Simulation summary

formula & space group & case & experimental value & method & ε_inf \\
\hline
BaTe4O9 & C2/c & - & - & PBE+D3 & 4.59 \\
CTGS (Ca₃Ga₃TaSi₂O₁₄) & - & - & - & PBE+D3 & 3.51 \\
brown phase BaNd₂CuO₅ & - & - & - & revPBE & 5.57 \\
c-BP & - & r2SCAN-optimized structure & electronic permittivity = 7.8 (300 K) & r2SCAN with independent particles and HSE06's gap & 8.02 \\
Ca₄GdO(BO₃)₃ & No. 8 & - & - & hybrid DFT (HSE06) & 2.90 \\
BaEr₂ZnO₅ & No. 62 & - & - & PBE+D3 & 4.53 \\
double perovskite Ba₂EuSbO₆ & - & - & - & hybrid DFT (HSE06) & 3.88 \\
KF & No. 225 & r2SCAN-optimized structure & electronic permittivity = 1.85 (square of refractive index) & r2SCAN with independent particles and HSE06's gap & 1.94 \\